DFT results

Within HSE06+D3(BJ), TiPt2S2Se4 [P3m1] is found to have a C33 of 49.17 GPa, a C44 of 33.15 GPa and a Poisson's ratio ν<sub>H</sub> in the Hill approximation of 0.227. Within PET-OMat-S (machine-learned potential), CrFe2ScN [P4/mmm] (on the lattice of MoFe2ScN) is found to have a highest zone-center phonon frequency of the computed cell of 479.8 1/cm.